Computed values

Q: What does DFT (r2SCAN) give for rhombohedral VCaO₂ [R3̄m]?
A: The net spin moment is 0.0 Bohr magnetons per atom.

Q: What does HSE06+D3 give for rhombohedral ordered Mg₀.₅Cd₀.₅S [R3m]?
A: The average volume per atom is 21 Å³ per atom.

Q: What does DFT (PBEsol) give for a D019 InTi₃(0001) slab?
A: The WF is 4.3 eV.

Q: What does phonons alone in r2SCAN, at 300 K give for hexagonal Zn₄CuY [P6̄m2]?
A: The electron MFP at 300 K from r²SCAN is 8.9 nm.

Q: What does DFT (r2SCAN) give for VRuIr6 [Fm-3m]?
A: The ratio of the second-largest to the largest principal plasma energy is 1, the solar absorptance α_s (flat surface) is 26 %, the visible light transmittance of a film 10 nm thick is 8 %, the LSPR quality factor −ε′/ε″ (λ = 633 nm) is 0.19, the R(633 nm) is 69 % and the polarization-dependent reflectance difference (633 nm) is 0 points.

Q: What does DFT (r2SCAN) give for PrY4Au5Ga30 [P4/m]?
A: The average volume per atom is 19 Å³ per atom.

Q: What does DFT (r2SCAN) give for rhombohedral magnesium zirconium trioxide (MgZrO₃) [R3c]?
A: The enthalpy of formation is -3.4 eV per atom.

Q: What does DFT (r2SCAN) give for hexagonal Al₃TiB₈ [P6/mmm]?
A: The enthalpy of formation is -0.3 eV per atom.